{"compound": "amorphous hydrogenated carbon (a-C:H) containing 36 at.% hydrogen (C96H54 model)", "system": "one CH4 molecule, at rest in the deepest energy well of a single cell, centered 2.63 Å from the closest atom of the undisturbed matrix, with a closest H–H contact of 2.10 Å", "method": "r²SCAN+rVV10", "remark": "the glass is a bond-switching model", "harmonic wavenumber of the guest with the glass held still (7th highest mode) [cm-1]": 1310, "harmonic wavenumber of the guest with the glass held still (8th highest mode) [cm-1]": 1310, "harmonic wavenumber of the guest with the glass held still (9th highest mode) [cm-1]": 1300, "harmonic wavenumber of the guest with the glass held still (10th highest mode) [cm-1]": 210, "harmonic wavenumber of the guest with the glass held still (11th highest mode) [cm-1]": 190, "harmonic wavenumber of the guest with the glass held still (12th highest mode) [cm-1]": 180}
{"compound": "low-density a-SiO2", "system": "one CH4 molecule, TS geometry at one supercell's bottleneck, ringed by 10 Si and 10 O atoms and centred 2.79 Å from the nearest atom of the empty host, with a closest H–O contact of 2.42 Å", "method": "r²SCAN+rVV10", "remark": "the glass is a bond-switching model", "harmonic wavenumber of the guest with the glass held still (highest mode) [cm-1]": 3200, "harmonic wavenumber of the guest with the glass held still (2nd highest mode) [cm-1]": 3160, "harmonic wavenumber of the guest with the glass held still (3rd highest mode) [cm-1]": 3130, "harmonic wavenumber of the guest with the glass held still (4th highest mode) [cm-1]": 3030, "harmonic wavenumber of the guest with the glass held still (5th highest mode) [cm-1]": 1550, "harmonic wavenumber of the guest with the glass held still (6th highest mode) [cm-1]": 1540}
{"compound": "organosilicate glass (SiCOH) with two methyl groups to three Si (modelled as Si27C18O45H54)", "system": "one Kr atom, at one cell's lowest site, centred 3.06 Å from the nearest atom of the undisturbed glass, closest contact Kr to H 3.27 Å, at rest", "method": "r²SCAN+rVV10", "remark": "the glass is a bond-switching model", "harmonic wavenumber of the guest with the glass held still (highest mode) [cm-1]": 60, "harmonic wavenumber of the guest with the glass held still (2nd highest mode) [cm-1]": 50, "harmonic wavenumber of the guest with the glass held still (3rd highest mode) [cm-1]": 30}
{"compound": "CH2-bridged OSG (SiCOH) with CH2 at 25% of the bridging sites (modeled as Si32C16O48H32)", "system": "one triplet O2 molecule, static geometry at the minimum-energy site of one simulation cell, centre 2.69 Å from the closest atom of the guest-free glass, closest contact O···H = 2.76 Å", "method": "r²SCAN+rVV10", "remark": "the glass is a bond-switching model; the search can miss sites where the gas takes an electron or reacts", "harmonic wavenumber of the guest with the glass held still (highest mode) [cm-1]": 1640, "harmonic wavenumber of the guest with the glass held still (2nd highest mode) [cm-1]": 80, "harmonic wavenumber of the guest with the glass held still (3rd highest mode) [cm-1]": 70, "harmonic wavenumber of the guest with the glass held still (4th highest mode) [cm-1]": 60, "harmonic wavenumber of the guest with the glass held still (5th highest mode) [cm-1]": 40, "harmonic wavenumber of the guest with the glass held still (6th highest mode) [cm-1]": 40}